At the DD-r2SCANH with spin-orbit coupling level, SrHfF6 (space group No. 225) shows a calculated electronic band gap of 13.6 eV.